## α-cristobalite SiO2(101) at a single-silanol coverage of 4.9 groups/nm², etch step (*O)3Ge(OH) + HF(g) + H2O(g) → (*O)3GeF + H2O(g) + H2O(g) (HF replacing OH, with H2O as the proton's relay; Ge in place of the reacting Si atom), 1.63 nm² slab model
HSE06-D3(BJ)//r²SCAN+rVV10 with a ωB97M-V cluster correction results
remark: not checked against measurements
total adsorption energy of the two co-adsorbed reactants (negative for exothermic adsorption): -1.21 eV
ΔE_rxn with reactants and products at infinite separation: -0.10 eV
final-state energy relative to the separated reactants (products still adsorbed): -1.12 eV
energy cost of releasing both volatile products from the surface into the gas phase: 1.02 eV

## hydrogen-terminated silicon (111) with one Si-H bond per top-layer atom, etch step (*Si)SiH2F + HF(g) + H2O(g) → *SiH + H2O(g) + SiH2F2(g) (HF breaking the last Si-Si back bond, with H2O as the proton's relay), 1.15 nm² slab model
HSE06-D3(BJ)//r²SCAN+rVV10 with a CCSD(T) cluster correction results
remark: not checked against measurements
total adsorption energy of the two co-adsorbed reactants (negative for exothermic adsorption): -0.69 eV
ΔE_rxn with reactants and products at infinite separation: -1.29 eV
final-state energy relative to the separated reactants (products still adsorbed): -1.69 eV
energy cost of releasing both volatile products from the surface into the gas phase: 0.41 eV